Crystal & Space group & Case & Method & Remark & Result \\
\hline
orthorhombic IrSn4 & Ccce, No. 68 & - & LDA & doubtful: it includes the strain energy of another functional's geometry & E_f -0.2 eV per atom \\
orthorhombic HfSiC2 & Pmc2_1, No. 26 & - & PET-MAD-S 1.6 (machine-learned potential) & - & bulk elastic modulus 170 GPa \\
tetragonal CrNi3 & P4/mmm, No. 123 & - & GGA-PBEsol & - & cell volume per atom 10 Å3/atom \\
tetragonal MnPtNi6 & P4/mmm, No. 123 & 1 + 1 superlattice & LDA & - & cell volume per atom 11 Å3/atom \\